Within r2SCAN meta-GGA, Nd3ZnN in Pnma is found to have a shear modulus of 39 GPa and a Young's modulus of 99 GPa.